Simulation summary

DyGaO3 in Pnma / r2SCAN+rVV10 / lowest optical phonon frequency: 89 cm-1 / highest zone-centre phonon wavenumber with the longitudinal-optical (LO) correction: 681 cm-1 / total hyperbolic bandwidth: 287 cm-1 / lowest polar phonon frequency: 171 cm-1
VCa<sub>2</sub>O<sub>3</sub> in No. 164 / r2SCAN+U / lowest optical phonon frequency: 177 cm-1
CaMoO3 in Pnma / r2SCAN+U / lowest optical phonon frequency: 101 cm-1
Sr3FeSi2O8 in Pmc21 / r2SCAN+U / lowest optical phonon frequency: -95 cm-1
AlInMnS<sub>4</sub> in No. 82 / r2SCAN / lowest optical phonon frequency: 92 cm-1
Ni<sub>15</sub>Co<sub>2</sub>Sc<sub>2</sub> in No. 194 / r2SCAN / lowest optical phonon frequency: 86 cm-1 / maximum zone-center phonon frequency without the nonanalytic correction: 383 cm-1 / vibrational frequency of scandium moving in phase with its own copies: 162.8 cm-1
VMg<sub>2</sub>O<sub>3</sub> in No. 71 / r2SCAN+U / lowest optical phonon frequency: 271 cm-1
alpha-Ga<sub>2</sub>O<sub>3</sub> / r2SCAN / lowest optical phonon frequency: 158 cm-1 / width of the negative-permittivity region between 770 and 1250 cm⁻¹: 0 cm-1
InSiSe3 in P-31m / r2SCAN+rVV10 / lowest optical phonon frequency: 50 cm-1 / highest zone-centre phonon wavenumber with the longitudinal-optical (LO) correction: 544 cm-1
InGd<sub>3</sub>O<sub>6</sub> in No. 206 / r2SCAN+rVV10 / lowest optical phonon frequency: 82 cm-1
InSmS<sub>3</sub> in No. 62 / r2SCAN+rVV10 / lowest optical phonon frequency: 45 cm-1 / highest zone-centre phonon wavenumber with the longitudinal-optical (LO) correction: 342 cm-1
MnCaO<sub>2</sub> in No. 166 / r2SCAN / lowest optical phonon frequency: 126 cm-1
NbScGd<sub>2</sub>O<sub>7</sub> in No. 74 / r2SCAN / lowest optical phonon frequency: -31 cm-1
α-MoMnO<sub>4</sub> / r2SCAN+U / lowest optical phonon frequency: 20 cm-1
VGdO<sub>4</sub> in No. 141 / r2SCAN+U / lowest optical phonon frequency: 88 cm-1
GeSiSe3 in C2/m / r2SCAN+D4 / lowest optical phonon frequency: 31 cm-1 / highest zone-centre phonon wavenumber with the longitudinal-optical (LO) correction: 497 cm-1 / total hyperbolic bandwidth: 118.3 cm-1 / lowest polar phonon frequency: 65 cm-1
Mo<sub>3</sub>Ca<sub>2</sub>O<sub>8</sub> in No. 2 / r2SCAN+U / lowest optical phonon frequency: 131 cm-1
Na2MnSnS4 in C2, No. 5 / r2SCAN+rVV10 / lowest optical phonon frequency: 82 cm-1
InScS<sub>3</sub> in No. 36 / r2SCAN+rVV10 / lowest optical phonon frequency: 46 cm-1 / highest zone-centre phonon wavenumber with the longitudinal-optical (LO) correction: 406 cm-1
BaV4O9 in P2/c / r2SCAN+U / lowest optical phonon frequency: 63 cm-1
VIn<sub>3</sub>O<sub>6</sub> in No. 148 / r2SCAN+U / lowest optical phonon frequency: 91 cm-1
γ-Fe<sub>2</sub>SiO<sub>4</sub> / r2SCAN+U / lowest optical phonon frequency: 144 cm-1